DFT results

At the LAK ΔSCF on r2SCAN geometries level, an O atom (neighbours Ga at 1.81 Å (which has 4 O), In at 2.06 Å (4 O), In at 2.15 Å (6 O); 3.75 Å from the defect) at interstitial H (charge -1; as H on metal; nearest metals In at 1.9 Å, In at 2.2 Å, Ga at 2.6 Å, Ga at 2.6 Å and Zn at 2.8 Å) in amorphous InGaZnO4 (a-InGaZnO4) (remark: not checked against measurements; a learned potential made the glass; usually not the lowest form at this charge; without the cell's charged background, about 0.2 eV higher per unit of positive charge) shows an EB(O 1s) − ⟨EB(O 1s, defect-free film)⟩ of -0.27 eV.